Simulation summary

At the DFT-PBEsol level, InAl₃P₂As₂ in R3m, no. 160 (at a pressure of 1 GPa) shows a volume of 22.6 Å³/atom. At the vdW-DF-cx level, Pb₂GaSbO₆ in P4/mmm, no. 123 (remark: doubtful: the gap is so narrow that the bands may be inverted) shows a hole mass (harmonic mean over directions) of 1.574 m_e. At the DFT-PBEsol level, CoAgCu in Imm2 (at 9 GPa) shows a lattice constant a of 2.589 Å, a lattice constant b of 3.535 Å, a lattice constant c of 8.044 Å, a density of 10.39 g/cm³, a mean distance to the nearest neighbour of 2.525 Å and a shortest distance from Cu to its first shell of neighbours of 2.492 Å. At the DFT-PBEsol level, HfZrN₂ in P4/nmm, no. 129 (+3.6% shear deformation between [100] and [001]) shows a mean distance to the nearest neighbour of 2.234 Å, a shortest distance from Zr to its first shell of neighbours of 2.262 Å and a longest distance from Zr to its first shell of neighbours of 2.301 Å. At the DFT-PBEsol level, Ge₆Sn₂Se₇Te in Pm, no. 6 shows a mean distance from the Ge site to its 6 nearest neighbours of 2.850 Å. According to PBE+D3, BaCd2S3 in Cmmm has a volume of 28.1 Å³/atom. At the DFT (LDA) level, CaZrMn₂Co₂ in Imm2, no. 44 shows a density of states within about 0.2 eV of the Fermi level of 1.161 states/eV per atom, a spin polarisation near the Fermi level of -3.80 % and a largest spin moment on one atom of 1.536 μB. According to DFT-r2SCAN, Lu₂InGaSe₆ in P3̄m1, no. 164 has a density of 5.974 g/cm³, a mean distance to the nearest neighbour of 2.731 Å, a lattice constant a of 4.437 Å, a lattice constant c of 16.43 Å and a mean distance from the Lu site to its 5 nearest neighbours of 2.670 Å. According to DFT-PBE, TaTiO₄ in Cmmm, no. 65 ((100) plane strained biaxially by -0.75%) has a magnetic moment of 0.12 μB/atom. According to GFN1-xTB (tight binding), zincblende SiSn has an energy relative to the C222 structure of 359.4 meV/atom. At the optB86b-vdW level, Li6PAs in P-6m2 (+1.5% biaxial strain in the (10-10) plane) shows a theoretical smallest direct gap of 1.907 eV. According to PBE0, Ba2ZrTiO6 in P4mm (+2% biaxial strain in the (001) plane, other dimensions held) has a theoretical smallest direct gap of 4.525 eV. According to DFT-PBE, LiCd in P4/mmm, no. 123 (at the lattice parameters of LiZn) has a density of states within about 0.2 eV of the Fermi level of 0.249 states/eV per atom and a mean Fermi velocity of 12.23 10⁵ m/s. At the rev-vdW-DF2 level, GeC in P63/mmc shows a density of states within about 0.2 eV of the Fermi level of 0.285 states/eV per atom, a mean Fermi velocity of 6.726 10⁵ m/s and an energy relative to the Imm2 structure of 501.8 meV/atom. According to MEAM (force field), Mn2Fe3 in Fmmm has a shear modulus (Hill average) of 71.98 GPa, a Young's modulus (Hill average) of 187.7 GPa, a Poisson's ratio (Hill average) of 0.304, a longitudinal speed of sound in a polycrystal of 5.752 km/s, a transverse speed of sound in a polycrystal of 3.055 km/s and an elastic Debye temperature of 444.6 K. According to PET-MAD-S 1.6 (machine-learned potential), Ca₂PbSn₅ in Pmmm, no. 47 has a volume of 27.2 Å³/atom.